Computed values

Within r²SCAN, Lu$_2$Ge$_2$O$_7$ (lutetium pyrogermanate) (P4$_1$2$_1$2, #92) is found to have a phonon free energy at 50 K of 70 meV/atom, a phonon free energy at 100 K of 68 meV/atom, a phonon free energy at 200 K of 58 meV/atom, a phonon free energy at 298 K of 41 meV/atom, a phonon free energy at 600 K of -47 meV/atom and a phonon free energy at 1000 K of -218 meV/atom.
Within r²SCAN, SrCr$_2$P$_2$ (I4/mmm, #139) is found to have a phonon free energy at 50 K of 39 meV/atom, a phonon free energy at 100 K of 36 meV/atom, a phonon free energy at 200 K of 21 meV/atom, a phonon free energy at 298 K of -5 meV/atom, a phonon free energy at 600 K of -124 meV/atom and a phonon free energy at 1000 K of -341 meV/atom.
Cs2GeCl6 (Fm-3m) was studied in r²SCAN+rVV10, where its phonon free energy at 50 K equals 27 meV/atom, its phonon free energy at 100 K equals 21 meV/atom, its phonon free energy at 200 K equals -3 meV/atom, its phonon free energy at 298 K equals -37 meV/atom, its phonon free energy at 600 K equals -187 meV/atom and its phonon free energy at 1000 K equals -445 meV/atom.
Ba$_2$Gd$_2$Si$_4$O$_{13}$ (C2/c, #15) was studied in r²SCAN, where its phonon free energy at 50 K equals 80 meV/atom, its phonon free energy at 100 K equals 78 meV/atom, its phonon free energy at 200 K equals 69 meV/atom, its phonon free energy at 298 K equals 53 meV/atom, its phonon free energy at 600 K equals -30 meV/atom and its phonon free energy at 1000 K equals -193 meV/atom.
Within r²SCAN, Rb$_2$TiO$_3$ (rubidium metatitanate) (Cmce, #64) is found to have a phonon free energy at 50 K of 50 meV/atom, a phonon free energy at 100 K of 46 meV/atom, a phonon free energy at 200 K of 28 meV/atom, a phonon free energy at 298 K of 1 meV/atom, a phonon free energy at 600 K of -121 meV/atom and a phonon free energy at 1000 K of -340 meV/atom.
6H-Ba$_3$Cr$_2$MoO$_9$ was studied in r²SCAN+U, where its phonon free energy at 50 K equals 61 meV/atom, its phonon free energy at 100 K equals 60 meV/atom, its phonon free energy at 200 K equals 50 meV/atom, its phonon free energy at 298 K equals 32 meV/atom, its phonon free energy at 600 K equals -60 meV/atom and its phonon free energy at 1000 K equals -237 meV/atom.
Within r²SCAN, PbBiO(PO$_4$) (P$\bar{1}$, #2) is found to have a phonon free energy at 50 K of 69 meV/atom, a phonon free energy at 100 K of 66 meV/atom, a phonon free energy at 200 K of 51 meV/atom, a phonon free energy at 298 K of 29 meV/atom, a phonon free energy at 600 K of -74 meV/atom and a phonon free energy at 1000 K of -265 meV/atom.
Within r²SCAN+U, Li$_3$Ni$_2$SbO$_6$ (C2/m, #12) is found to have a phonon free energy at 50 K of 67 meV/atom, a phonon free energy at 100 K of 66 meV/atom, a phonon free energy at 200 K of 59 meV/atom, a phonon free energy at 298 K of 45 meV/atom, a phonon free energy at 600 K of -35 meV/atom and a phonon free energy at 1000 K of -196 meV/atom.